Calculated properties

a-InGaZnO4, O atom (neighbours Zn at 1.85 Å (which has 3 O), Zn at 1.97 Å (5 O), In at 2.09 Å (5 O); 2.97 Å from the defect) at an O vacancy (charge +2; the missing O was bonded to 2 In, 1 Ga and 1 Zn; nearest metals Zn at 2.5 Å, In at 2.5 Å, Ga at 2.7 Å, In at 2.8 Å and Zn at 3.1 Å) / LAK ΔSCF on r2SCAN geometries (remark: not checked against measurements; a learned potential made the glass; without the cell's charged background, about 0.2 eV higher per unit of positive charge) / core-level O 1s binding-energy shift (relative to its element's mean in the defect-free film): -0.30 eV